* atomic H adsorbed on Rh(111) precovered with 9.9 H per nm², 1.01 nm² cell: rev-vdW-DF2 shortest H-Rh distance (adsorbate H, surface Rh) 1.83 Å